Li2Zr2CoIrSn2 (P-4m2) by r²SCAN → calculated direct band gap 1.53 eV, calculated E_gap with SO coupling 1.03 eV
K3NaRh2O6 (C2/m) by r²SCAN → shortest Rh–O distance 2.04 Å, shortest Na–O distance 2.30 Å, shortest K–O distance 2.52 Å
Ga2CuPtLa (P4/nmm) by r²SCAN → lightness in the CIE L*a*b* color space 81, a* (CIELAB colour) 3, CIE 1976 b* coordinate 9, C* (CIELAB color) 10
BiMnK (P4/nmm) by r2SCAN+rVV10 → electron effective mass in the ab plane 0.16 m₀, electron effective mass along c 0.21 m₀